{"formula": "NbWSi₂C₄", "sg": "P3m1, trigonal", "case": "(11-20) face, 4.7 Å slab", "xc": "r2SCAN", "density of states N(E) averaged over approximately E_F ± 0.2 eV [states/eV per atom]": 0.197}